In experiments on unstrained BaTiO3 (Pm-3m), the band gap is 3.41 eV (thermal gap from high-temperature equilibrium conductivity (above 600 C), conductivity minimum vs PO2).
Q: What does GW (G0W0 from PBE) give for cubic BaTiO$_3$ (under biaxial strain of +3% in the (001) plane)?
A: The computed E$_{gap}$ is 2.8 eV.